Computed values

Crystal; System; Functional; Remark; Log10 of the rate constant in cm³ molecule⁻¹ s⁻¹ (100 °C, high-pressure limit); Log10 of the rate constant in cm³ molecule⁻¹ s⁻¹ (200 °C, high-pressure limit); Log10 of the rate constant in cm³ molecule⁻¹ s⁻¹ (300 °C, high-pressure limit); Log10 of the rate constant in cm³ molecule⁻¹ s⁻¹ (400 °C, high-pressure limit)
the gas-phase reaction Mo(CO)5 + SiH(OSiH3)3 → MoH(Si(OSiH3)3)(CO)5; "second reactant: a molecular model of a hydride; surface modeled: silica"; transition-state theory with Eckart tunneling on PW6B95-D3(BJ)//ωB97X-D3(BJ); "not checked against measurements; in ωB97M-V at 300 °C it's limited by collisions, so only an upper bound; a lower saddle may exist; part of the path wasn't followed, so the barrier may be higher; overstated, as the saddle lies below the reactants"; -9.7; -9.6; -9.7; -10.2
gas-phase protolysis Rh(EtCp)(chd) + HI → Rh(chd)I + EtCpH; EtCpH: 1-ethylcyclopentadiene, chd: 1,3-cyclohexadiene; transition-state theory with Eckart tunneling on ωB97M-V//ωB97X-D3(BJ); this method missed its lab check on rates; -22.2; -20.4; -19.3; -18.4
the gas-phase protolysis SiCl(CH3)(OH)2 + H2O → SiCl(OH)3 + CH4; -; transition-state theory with Eckart tunneling on ωB97M-V//ωB97X-D3(BJ); "this method missed its lab check on rates; a lower saddle may exist"; -36.8; -32.3; -29.3; -27.1
gas-phase oxidative addition MoHCp(CO)2 + CH4 → MoH2(CH3)Cp(CO)2; -; transition-state theory with Eckart tunneling on r2SCAN-D4//ωB97X-D3(BJ); "the same calculation in ωB97M-V missed its lab check on rates; may be far slower at low pressure"; -13.8; -13.7; -13.5; -13.4
gas-phase reaction MoO2Br2 + Si(OH)3(Si(OH)3) → MoO2(Si(OH)3)Br + SiBr(OH)3; "second reactant: a molecular model of an oxygen vacancy, which is an Si-Si bond; surface modeled: silica"; transition-state theory with Eckart tunneling on r2SCAN-D4//ωB97X-D3(BJ) (ωB97X-V for some structures); "not checked against measurements; another of the model's groups binds in the highest saddle, which may lie too low; a far lower saddle may exist; another path may be far faster"; -29.4; -26.9; -25.2; -24.0
gas-phase formation of Nb(PH₂)Cl₄ and HCl from NbCl₅ and PH₃ by protonolysis; -; transition-state theory with Eckart tunneling on ωB97M-V//ωB97X-D3(BJ); this method missed its lab check on rates; -25.7; -23.1; -21.3; -20.0
metathesis reaction Ti(CH₃)Cl₃ + Zn(C₂H₅)₂ → Ti(C₂H₅)Cl₃ + Zn(C₂H₅)(CH₃) in the gas phase; -; transition-state theory with Eckart tunneling on PBE0-D3(BJ)//ωB97X-D3(BJ); "not checked against measurements; a lower saddle may exist"; -19.1; -18.5; -18.1; -17.8
gas-phase formation of Ga(C₂H₅)(CH₃O)₂ and C₂H₆ from Ga(C₂H₅)₂(CH₃O) and CH₃OH by protonolysis; -; transition-state theory with Eckart tunneling on ωB97M-V//ωB97X-D3(BJ); this method missed its lab check on rates; -21.4; -20.1; -19.2; -18.4